monoclinic HfO2, barium–sulfur defect pair (Ba_Hf–S_O), charge -1, spin 1/2, on the O site with 3 Hf at a mean 2.08 Å, about C1 symmetry, nucleus: Hf with 7 O at 2.05 to 2.29 Å, 3.39 Å from the atom with the most spin by DD-PBE0 on HSE06 geometries (remark: this charge is never the stable one; the isotropic part lacks core polarization) -> isotropic component of the ¹⁷⁷Hf hyperfine tensor -9.05 MHz, ¹⁷⁷Hf dipolar HFC A_dip (A∥ = A_iso + 2A_dip) -0.33 MHz
HfZrO4 [Pc], Ga on Hf's site next to a vacancy of O, polar orthorhombic phase, Hf and Zr in alternate (001) planes, charge +2, spin 1/2, on the O site with 2 Hf and 1 Zr at a mean 2.11 Å, about C1 symmetry, nucleus: Hf with 7 O at 2.01 to 2.41 Å, 2.41 Å from the atom with the most spin by HSE06 (remark: the isotropic part lacks core polarization) -> isotropic component of the ¹⁷⁷Hf hyperfine tensor -9.19 MHz, ¹⁷⁷Hf dipolar HFC A_dip (A∥ = A_iso + 2A_dip) -0.65 MHz